Calculated properties

We ran RPBE on TiVSi₂ in Cmmm (under 12 GPa) and found that its volume is 13.1 Å³ per atom.